rhombohedral Y8CGe3Te4 (No. 166), neutral missing Te atom (v_Te) (site 2 of 2), 32-atom supercell, referenced to the pure elements; SOGGA (remark: doubtful: it includes the strain energy of another functional's geometry); defect formation energy 3.7 eV
trigonal NiAuAgIn2 (No. 156), neutral interstitial Ag (Ag_i), 30-atom supercell, referenced to the pure elements; r2SCAN (remark: doubtful: the cell, or its vacuum, may be too small for this result); defect formation energy 0.7 eV
trigonal TaW3Se7Te (No. 156), neutral missing Se atom (v_Se) (site 6 of 7), 48-atom supercell, referenced to the pure elements; r2SCAN (remark: doubtful: it includes the strain energy of another functional's geometry); defect formation energy 3.4 eV
orthorhombic Mg14AlSn (No. 38), neutral Al-on-Mg antisite (Al_Mg) (site 2 of 7), 32-atom supercell, referenced to the pure elements; PBEsol (remark: doubtful: the k-mesh, or the interpolation on it, may be too coarse); defect formation energy 0.2 eV